DFT results

At the TPSS level, a neutral Ga-on-Sc antisite in Sc2InGaO6 (P-3m1) (30-atom cell) shows a calculated maximum gap around the Fermi energy of 2.267 eV and a calculated HOMO-LUMO gap of 2.267 eV.
At the r²SCAN level, the ordered Mg0.5Zn0.5O (010) surface (Pmc21) (5.6 Å slab) shows an electron affinity χ of 2.89 eV.
According to Stillinger-Weber (force field), the 2H-zinc(II) sulfide (10-10) surface (9.8 Å slab) has an E_surf of 1.03 J m⁻².
According to rev-vdW-DF2, GeSb2SeTe3 (R3m) (remark: doubtful: the gap is so narrow that the bands may be inverted) has an electron effective mass of 0.12 m0.
At the PET-OMat-S (machine-learned potential) level, the (11-20) surface of CoNiSi4 (R-3m) (3.8 Å film) shows an E_surf of 1.45 J m⁻².
According to GGA-PBEsol, Li2Ga2TeSe3 (Fmm2) has a transverse elastic wave velocity in the polycrystal of 1.859 km s⁻¹ and a Θ_D (elastic) of 213.9 K.
At the revPBE level, Rb3AgAu2C6N6 (P-1) shows an enthalpy of formation of -0.16 eV/atom.
At the WC level, the TiAu4 (110) surface (I4/m) (9.1 Å slab) (remark: doubtful: it includes the strain energy of another functional's geometry) shows an E_surf of 1.49 J m⁻².
At the r²SCAN level, the (001) surface of RhO2 (P42/mnm) (7.7 Å film) shows a density of states within about 0.2 eV of the Fermi energy of 0.816 states/eV per atom.
According to GGA-PBE, C substituting for N (site 3 of 4) in Ge3N4 (P31c) (1 in 16) (remark: doubtful: it includes the strain energy of another functional's geometry) has an energy of substitution of 2.54 eV.
According to r²SCAN+rVV10, MgCuClBr3 (Cm) has a total magnetic moment per atom of 0.17 μB/atom.
When SiC (phase not stated) is measured, the mean surface energy is 2.8 J/m² (ceramic). According to non-SCC DFTB (tight binding), the carborundum (10-10) surface (P63/mmc) (7.4 Å slab) has an E_surf of 1.45 J m⁻².
At the GGA-PBEsol level, a Ta dopant on a Nb site (Ta(Nb)) in D022 niobium trialuminide (1/9 substitution) shows a density of states within about 0.4 eV of the Fermi energy of 0.153 states/eV per atom.
According to LDA, a (110) film of PtNiZn2 (about 9 Å thick ({101} on the underlying tetragonal axes), with Pd for the outermost Ni) (remark: doubtful) has a density of states within about 0.2 eV of the Fermi energy of 0.323 states/eV per atom.
At the GGA-PBE level, the TiNbO4 (010) surface (Pnc2) (4.7 Å slab) shows a total magnetic moment per atom of 0.00 μB/atom.
At the PET-OMat-S (machine-learned potential) level, a neutral S-on-Se antisite in Ti2S3Se (P3m1) (24-atom cell, from the pure elements) (remark: doubtful: it includes the strain energy of another functional's geometry) shows an E_f of -0.31 eV.